{"formula": "CNTi₂(010) surface", "sg": "Pmmn", "case": "slab thickness = 6.4 Å", "xc": "PET-OMAD-S (machine-learned potential)", "surface energy [J/m²]": 1.76}
{"formula": "Li-Ag-Zn compound Li₆AgZn", "sg": "R3̄m", "case": "(101̄0) face, slab thickness = 3.9 Å", "xc": "r2SCAN", "remark": "doubtful: it includes the strain energy of another functional's geometry", "surface energy [J/m²]": 0.61}
{"formula": "Cd₅MgS₅Se(101̄0) surface", "sg": "P31m", "case": "slab thickness = 12.4 Å", "xc": "r2SCAN+D3(BJ)-ATM", "remark": "doubtful: it includes the strain energy of another functional's geometry", "surface energy [J/m²]": 0.52}
{"formula": "titanium silicide (TiSi)", "sg": "Cmmm", "case": "(100) face, slab thickness = 5.4 Å", "xc": "PBEsol", "surface energy [J/m²]": 1.82}